Calculated properties

According to binary-encounter-Bethe (BEB) theory on G0W0 levels//ωB97X-D3(BJ), gaseous Ir(OAc) (name: (acetato)iridium) (remark: not checked against measurements; a ground state's spin is unsure) has a total electron-impact ionization cross section at 50 eV of 15.1 Å², a total electron-impact ionization cross section at 70 eV of 16.0 Å², a total electron-impact ionization cross section at 100 eV of 15.7 Å², a total electron-impact ionization cross section at 200 eV of 12.8 Å², a total electron-impact ionization cross section at 500 eV of 7.72 Å² and a total electron-impact ionization cross section at 1000 eV of 4.73 Å². At the rev-vdW-DF2 level, H absorbed interstitially just under the (100) surface of Rh (H adlayer at 10.4 at./nm² (6 at./cell), most weakly held atom buried at its energetically preferred site 2.15–4.3 Å down, rest of the layer still on the surface) shows a vibrational frequency of H in the fixed host (lowest of three modes) of 587 cm⁻¹, a vibrational frequency of H in the fixed host (middle of three modes) of 632 cm⁻¹ and a vibrational frequency of H in the fixed host (highest of three modes) of 643 cm⁻¹. According to PBE0-D3(BJ)//ωB97X-D3(BJ), the gas-phase dissociative electron attachment e⁻ + Ru(vtms)(CO)4 → Ru(CO)4⁻ + SiMe3(vinyl) (vtms: vinyltrimethylsilane) (remark: not checked against measurements) has a thermochemical threshold energy at 0 K of -0.64 eV. At the DFT-r2SCAN level, SiO2 (P4_12_12) (α-cristobalite structure, shear system (010)[100], remaining stresses zero) (remark: past the peak, where the crystal may have given way; past the first instability in r2SCAN) shows a strain normal to the plane (at 56.9% shear strain) of -16.2 %. According to DFT-r2SCAN, O interstitial near the amorphous HfO2/amorphous Al2O3 interface (0.9 Å into the amorphous Al2O3 from interface 2, bonded to 2 O in charge +2 and to 2 Al + 2 Hf in charge -2, EF at the VBM of amorphous HfO2, vs. O2 molecules) (remark: one site in one model; its depth differs with its charge; not checked against measurements) has a formation energy (charge +2) of 1.03 eV and a formation energy (charge +1) of 1.19 eV. At the ωB97M-V/C-PCM//B3LYP-D4 level, the aqueous cleavage of the Ti-N bond of Ti(OH)3-NHTi(OH)3 (a cluster model of the oxidised surface of a nitride of Ti) by two HF (with 3 extra waters treated explicitly, 1 mol L⁻¹ preassembled etchant, metal first coordinates the incoming group) (remark: this method missed its lab check; includes the metal's uptake of water; the metal may hold too few waters; forms with a further bridge, which can be much lower, were left out) shows a Gibbs energy of the reactant complex relative to the separated reactants (25 °C) of -64.6 kJ/mol, a Gibbs energy of the second transition state relative to the separated reactants (Ti-F forms, 25 °C) of -73.8 kJ/mol, a Gibbs energy of the second intermediate relative to the separated reactants (with the bond whole and a new group other than water on the metal, 25 °C) of -128.5 kJ/mol and a Gibbs energy of the third transition state relative to the separated reactants (Ti-N breaks, 25 °C) of -101.7 kJ/mol. At the ωB97X-D3(BJ) level, the gas-phase oxidative addition of SiH2Cl2 to Pt(CH3)2(CO) to form Pt(SiH2Cl)(CH3)2Cl(CO) shows a reaction entropy at 298 K and 1 bar of -176.7 J/(mol K) and a zero-point contribution to the reaction enthalpy of 7.1 kJ/mol. At the PBEsol on HSE06 geometries level, La on Hf's site next to Si on Hf's site in HfO2 (Pca21) (charge 0, spin 1/2, about C1 symmetry, nucleus: Hf with 7 O at 2.05 to 2.23 Å, 2.23 Å from the atom with the most spin) (remark: a lower, rearranged state exists; the electron may be partly the host's own; the isotropic part lacks core polarization) shows an isotropic ¹⁷⁷Hf hyperfine coupling a of -13.5 MHz and an axial ¹⁷⁷Hf hyperfine coupling b (A∥ = a + 2b) of -0.48 MHz. At the optB86b-vdW on r²SCAN geometries level, vacancy-mediated migration of Sb in V2AlC (vanadium aluminum carbide) (P6_3/mmc) (substitutional on the Al site, paired with V_Al) (remark: not checked against measurements) shows a solute-vacancy binding energy (positive if they attract) of 0.51 eV. At the r²SCAN+rVV10 level, the reaction O-H* + ZrI4 → O-ZrI3* + HI (first ligand exchange) on hydroxylated Al2O3(0001) of the α phase, with 15.3 bridging OH groups per nm² (periodic cell with a 1.37 nm² cross section) shows a highest occupied level of the slab (before the step, relative to vacuum) of -5.57 eV, a lowest unoccupied level of the slab (before the step, relative to vacuum) of -0.60 eV and a change in the cell's outward dipole (at the transition state, from the surface before the step) of -1.42 e Å. According to DFT-r2SCAN, N on the O site paired with Li at an interstitial site (N_{O}–Li_{i}) in β-Ga2O3 (O site (4 × Ga, 1.87–2.07 Å), q = 0) (remark: such values missed their lab check, which had only other elements) has an initial-state Ga 2p binding-energy shift from the perfect crystal (one atom 3.8 Å from the defect's centre) of 0.19 eV. According to DFT-PBEsol, the band of the Si-N stretch of NH2 bonded to Hf and Si (4 modes per cell) at the reacting site after the step N-HfCl3* + N2H4 → N-HfCl2(NHNH2)* + HCl (earlier: HfCl4 binds at N-H and loses Cl as HCl) on β-Si3N4(0001) with surface densities of 6.0 nm⁻² for NH2 and 6.0 nm⁻² for NH (lateral cell size 1.5 nm²) (remark: not checked against measurements; the product may have lower forms) has an infrared intensity (per cell, field normal to the surface) of 110 km/mol. At the RPBE//rev-vdW-DF2 level, the bond scission step Si2Cl6* → SiCl2SiCl3* + Cl* on the Co/Si-terminated (100) facet of CoSi decorated with Co adatoms at 20.5 nm⁻² (simulation cell of 1.17 nm² in the surface plane) (remark: it binds differently on the clean surface; further bonds break past the saddle) shows an energy of the transition state less that on the clean surface, both relative to the gas of 0.99 eV. According to RPBE//rev-vdW-DF2, NH3* → NH2* + H* on Ru(10-15) at a DMBD precoverage of 1.2 nm⁻² (1.69 nm² cell, dmbd: 2,3-dimethylbutadiene) has an activation barrier from the adsorbed reactant of 0.85 eV and a reverse activation barrier from the separately adsorbed products of 1.51 eV. At the RPBE on rescaled rev-vdW-DF2 geometries level, Si-terminated hexagonal MoSi2(10-11) with one Mo atom 4.6 Å below the surface replaced by Sc (remark: the same calculation in rev-vdW-DF2 missed its lab check on pure metals) shows a substitution energy (Sc taken from solid Sc, Mo returned to solid Mo) of 0.64 eV. According to transition-state theory on RPBE//r²SCAN+rVV10, the etch step Br2(g) → Br (on a further Ge) + Br (on a further Ge), with the surface's Ge-Ge and Ge-Ge parted, and Ge-H formed (the first reaction of Br2 near the Ge-Ge back bond of (*Ge)GeBr3) on H-terminated Ge(111) (one H per surface Ge atom) (periodic slab with a lateral area of 1.25 nm²) (remark: r2SCAN+rVV10 missed its lab check on barriers; a lower path may exist; another bond may react more easily) has a log10 of the rate of crossing the barrier in s⁻¹ (from the gas at 1 Torr, per free site, 25 °C) of -15.3, a log10 of the rate of crossing the barrier in s⁻¹ (from the gas at 1 Torr, per free site, 250 °C) of -8.0 and a log10 of the rate of crossing the barrier in s⁻¹ (from the gas at 1 Torr, per free site, 600 °C) of -3.9. According to r²SCAN+rVV10, Al–Si co-doped polar o-phase HfO2 (Pca2_1) with Al on 12.5% and Si on 6.25% of cation sites, compensated by vacancies on 3.12% of O sites (zero stress, single Hf26Al4Si2O62 SQS, lowest-energy unconstrained switching path found, 32 f.u. reversed) (remark: not checked against measurements; the saddle is unconfirmed; may be too low) has a switching barrier of 37.6 meV per formula unit. According to ωB97M-V/C-PCM//B3LYP-D4, Si–O bond scission in aqueous Si(OSiH3)3-OH, a molecular model of SiO2, by H2O with the aid of H2SO4 (extra explicit H2O: 3, etchant: 1 mol/L, preassociated, mechanism: associative) (remark: this method missed its lab check) has a Gibbs energy barrier at 25 °C (largest rise from the reactants or any minimum reached first) of 69.4 kJ/mol and a log10 of the Eyring rate per bond in s⁻¹ (25 °C, 1 mol/L of preassociated etchant) of 0.6. According to DFT-r2SCAN, Hf on the Y site paired with Si on the Y site (Hf_{Y}–Si_{Y}) in C-type Y2O3 (Y site (6 × O, 2.25–2.33 Å), q = 0) has a Bader charge of O (one atom 2.0 Å from the defect's centre) of -1.39 e, a Bader charge of O (mean over 2 atoms 2.1 Å from the defect's centre) of -1.59 e, a Bader charge of O (one atom 2.2 Å from the defect's centre) of -1.38 e, a Bader charge of O (one atom 2.6 Å from the defect's centre) of -1.59 e, a Bader charge of O (one atom 3.0 Å from the defect's centre) of -1.42 e and a Bader charge of Y (one atom 3.1 Å from the defect's centre) of 2.22 e. According to r²SCAN-D4//ωB97X-D3(BJ), the gas-phase dissociative electron attachment e⁻ + Y(NMe2)2(OH) → Y(NMe2)(OH)⁻ + NMe2 (remark: not checked against measurements) has a thermochemical threshold energy at 0 K of 2.66 eV. At the PBEsol on HSE06 geometries level, Co on the Hf site (Co_{Hf}) in HfZrO4 (hafnium zirconium oxide) (Pc) (polar o-phase, layer-ordered Hf/Zr (alternating (001) planes), q = -1, S = 2 state, quasi-C1 symmetry) shows a net spin on all the Co atoms of 2.92 electrons, a net spin on all the Hf atoms of 0.02 electrons, a net spin on all the O atoms of 1.02 electrons and a net spin on all the Zr atoms of 0.03 electrons. According to HSE06 ΔSCF on r²SCAN geometries, an In atom (neighbours O at 2.11, 2.15, 2.29, 2.34 and 2.60 Å; H at 1.94 Å; nearest metal Ga at 3.38 Å; 1.94 Å from the defect) at an O vacancy holding two H (charge 0; as two H on metals; the missing O was bonded to 4 In; nearest metals In at 2.1 Å, In at 2.2 Å, In at 2.4 Å, In at 2.6 Å and In at 3.8 Å) in amorphous In-Ga-Zn oxide (In:Ga:Zn = 3:1:1) (remark: not checked against measurements; a learned potential made the glass; the structure isn't a minimum in HSE06) has a core-level In 3d binding-energy shift (relative to its element's mean in the defect-free film) of 0.51 eV. At the PBE0-D3(BJ)//ωB97X-D3(BJ) level, the oxygen-transfer redox reaction Ru(CH2CHCHCH2)(CO)2(g) + N2O(g) → RuO(CH2CHCHCH2)(CO)2(g) + N2(g) (remark: the same calculation in ωB97M-V missed its lab check on transition metals' reaction enthalpies) shows a reaction enthalpy at 298 K of -73.7 kJ/mol. According to DFT-r2SCAN, Be on the Zr site (Be_{Zr}) in monoclinic ZrO2 (P2_1/c) (charge -2, C1 symmetry, local vibrational mode: the 2nd highest of 2) (remark: its lab check passed, but had no case like this; may lie within the host's longitudinal optical band) has an isotope shift of the harmonic wavenumber (¹⁸O in place of ¹⁶O at an O 1.55 Å from the defect's Be) of -14.5 cm-1.